First-principles data

compound	system	method	remark	Bader charge of Si (ground state) [e]	Bader charge of Si (with the core hole, counting its charge) [e]	adsorbate's gain of Bader electrons with the core hole (which overstates the charge transfer)
clean c-TaN(100) with a distorted structure	Si atom (bonded to 3 H and Si) of intact adsorbed Si2H6, 0.65 nm⁻² coverage	r2SCAN on r2SCAN+rVV10 geometries	the thin slab distorts; the surface is metastable, as it has a lower form; at best metastable, as a reacted form is lower	1.96	0.72	0.71